Computed values

Task: estimate the RPBE//r²SCAN+rVV10 result for the reaction (O)2Ta(NMe2)3* + H2O → (O)2Ta(NMe2)2(OH)* + HNMe2 (co-reactant's ligand exchange; following O-H* + Ta(NMe2)5 → O-Ta(NMe2)4* + HNMe2 and then O-H* + O-Ta(NMe2)4* → (O)2Ta(NMe2)3* + HNMe2; the grafted Ta is bonded to two O of the surface) on OH-terminated amorphous SiO2 (4.1 OH nm⁻²) (periodic cell with a 1.45 nm² cross section) (remark: not checked against measurements; one patch of a glass that a learned potential made).
Answer: reactant Ead (negative for exothermic adsorption) -0.27 eV, reaction energy with reactants and products at infinite separation -0.61 eV, ΔE (separated reactants → adsorbed products, before desorption) -0.71 eV and energy required to desorb the gaseous product 0.10 eV